Computed values

formula  symmetry  case  theory  remark  result
orthorhombic Ni₁₂Ta₃Ti  Fmm2  -  DFT-r2SCAN  -  calculated VBM–CBM gap 0.00 eV
triclinic Cu₃HgNa₇P₄  P1  -  DFT-r2SCAN  -  calculated VBM–CBM gap 0.66 eV
orthorhombic F₆IrNO₂  Cmmm  -  DFT-HSE06  -  calculated VBM–CBM gap 2.08 eV
tetragonal AsNThZn  P4/nmm  neutral nitrogen-site vacancy (V_N)  DFT-r2SCAN  -  change in net magnetic moment per vacancy 0.00 μB
monoclinic BO₃Sm  C2/c  -  DFT-HSE06  4f levels left out  calculated minimum vertical gap between the valence and conduction bands 6.63 eV
ThCuAsO  P4/nmm  -  DFT-r2SCAN  -  bulk modulus B 134 GPa
YScSiS  Cmcm  -  DFT-PBEsol  -  ΔEf -1.55 eV atom⁻¹
tetragonal CsIr₁₁LiSb₂Ti₂  P4/mmm  -  DFT-r2SCAN  -  average volume per atom 18.0 Å3/atom